{"compound": "ordered Ba₀.₅Sr₀.₅Pd₂Bi₂", "space_group": "#12", "method": "PBE", "formation energy [eV per atom]": -0.61}
{"compound": "LiVSe2", "space_group": "R-3m", "method": "PBEsol", "formation energy [eV per atom]": -0.88}
{"compound": "Os₂B₃C", "space_group": "#31", "method": "PW91", "remark": "doubtful: it includes the strain energy of another functional's geometry", "formation energy [eV per atom]": 0.19}
{"compound": "In4Te2SeS", "space_group": "Cm", "method": "PET-OMat-S (machine-learned potential)", "formation energy [eV per atom]": -0.37}
{"compound": "TiNbCN", "space_group": "P-6m2", "method": "PBEsol", "formation energy [eV per atom]": -1.02}
{"compound": "CuAsSe₂", "space_group": "#115", "method": "AM05", "remark": "doubtful: it relaxed to a cell whose proportions differ from the given one's by over 8%", "formation energy [eV per atom]": 0.05, "experimental value": "CuAsSe2 (phase not stated): formation enthalpy = -73.8 kJ/mol (298 K, EMF)"}
{"compound": "D03 Fe₃Ga", "space_group": "#225", "method": "PBE", "formation energy [eV per atom]": -0.10}
{"compound": "HfO2", "space_group": "Pca21", "method": "MS2", "remark": "doubtful: it includes the strain energy of another functional's geometry", "formation energy [eV per atom]": -3.69, "experimental value": "HfO2 (phase not stated): formation enthalpy = -1140 kJ/mol (293 K)"}
{"compound": "HfWN2", "space_group": "P-6m2", "method": "SevenNet-l3i5 (machine-learned potential)", "remark": "doubtful: it relaxed to a cell whose proportions differ from the given one's by over 8%", "formation energy [eV per atom]": -0.86}
{"compound": "IrCo₂Si₆", "space_group": "#71", "method": "revPBE", "remark": "doubtful: it includes the strain energy of another functional's geometry", "formation energy [eV per atom]": -0.40}
{"compound": "ScInAlN₃", "space_group": "#156", "method": "PBE", "remark": "doubtful: it includes the strain energy of another functional's geometry", "formation energy [eV per atom]": -0.81}
{"compound": "WMoSTe3", "space_group": "P3m1", "method": "r2SCAN", "remark": "doubtful: it includes the strain energy of another functional's geometry", "formation energy [eV per atom]": -0.30}